Calculated properties

We ran GGA-PBEsol on Mg_In in ordered Sc₀.₅In₀.₅N (R-3m, No. 166) (under -2% of biaxial strain in the (0001) plane ({111} on the underlying cubic axes), 1 in 7) and found that its ΔE_sub is -1.34 eV.
When In4Al2B2Sb7As (Amm2) is calculated with MACE-MPA-0 (machine-learned potential), the B_0 is 51 GPa.
When neutral Cuᵢ in YSc₂In₂N₅ (R-3m, No. 166) (30-atom cell) is calculated with GGA-PBEsol, the largest displacement magnitude among host-lattice atoms is 0.404 angstrom.
We ran r²SCAN on ordered InAs₀.₄Sb₀.₆ (R3m, No. 160) and found that its a-axis length is 4.515 angstrom, its unit cell dimension c is 55.26 angstrom, its mass density is 5.561 g cm⁻³, its average nearest-neighbor distance ⟨d_NN⟩ is 2.732 angstrom and its separation of the closest pair of atoms is 2.646 angstrom.
When the (11-20) facet of ordered Sc₀.₅Al₀.₅N (R-3m, No. 166) (4.6 Å film) is calculated with MACE-MPA-0+D3(BJ) (machine-learned potential), the E_surf is 3.17 J/m².
We ran GGA-PBE on rutile TiO₂ and found that its calculated E_gap is 1.85 eV. When it is measured, the band gap is 3.1 eV (rutile, bulk).
When ScGaAl2N4 (P4mm) is calculated with PET-OMAD-S (machine-learned potential), the V/N is 9.4 Å^3/atom.
We ran PW91 on neutral Ga_Al in ordered Ga₁.₅Al₀.₅O₃ (R3, No. 146) (40-atom cell, from the pure elements) (remark: doubtful: it includes the strain energy of another functional's geometry) and found that its defect formation enthalpy ΔH_f is 3.45 eV.